Simulation summary

- ordered CdSe0.25S0.75 [Pmn2_1]: r2SCAN+rVV10 calculated band gap 1.46 eV